Calculated properties

Task: estimate the r2SCAN result for AgBF₄ (Pnma).
Answer: high-frequency dielectric constant ε_∞ 2.25, ε_ion 5.49, index of refraction 1.50, birefringence 0.003, normal-incidence reflectivity from ε_∞ 0.040 and electronic polarizability 4.96 Å³ per formula unit

Task: estimate the r²SCAN+U and PBEsol+U result for Ce₃BeCrS₇ (P6₃).
Answer: high-frequency dielectric constant ε_∞ 8.06, ε_ion 9.84, index of refraction 2.84, birefringence 0.085, normal-incidence reflectivity from ε_∞ 0.229 and electronic polarizability 44.1 Å³ per formula unit

Task: estimate the HSE06 result for Tl₃PbCl₅ (P4₁).
Answer: high-frequency dielectric constant ε_∞ 4.45, index of refraction 2.11, birefringence 0.017, normal-incidence reflectivity from ε_∞ 0.127 and electronic polarizability 32.8 Å³ per formula unit

Task: estimate the HSE06 result for Na₂TiOS₂ (P2₁/c).
Answer: high-frequency dielectric constant ε_∞ 3.75, index of refraction 1.94, birefringence 0.136, normal-incidence reflectivity from ε_∞ 0.102 and electronic polarizability 14.0 Å³ per formula unit